DFT results

[ωB97M-V/SMD//B3LYP-D4] first transition state in the aqueous cleavage of the Si-Si bond of Si(SiH3)2(OH)-SiH3 (a cluster model of silicon) by HF2⁻ with NH4⁺, 3 further explicit waters, etchant at 1 mol/L, its parts already together, associative path; at this point: Si-F forms: Si(central)–Si(leaving) Wiberg index = 0.89, charge of the central Si in Knizia's intrinsic atomic orbital scheme = 0.62 e, leaving-silicon IAO charge = 0.26 e, Wiberg bond index of the forming Si–F bond = 0.18
[PBEsol + Landauer transport] Si at a (202̄1)[12̄10] STGB in hcp Ru, substitutional at Ru site, 4.18 solute atoms/nm² (remark: the same calculation in r2SCAN missed its lab check on pure metals' clean boundaries; may not be converged): change in specific resistance relative to the clean grain boundary = 0.216 fΩ m², AR = 0.688 fΩ m², average electron reflection coefficient = 50.7 %, areal Landauer conductance = 0.7367 ×10¹⁵ S/m²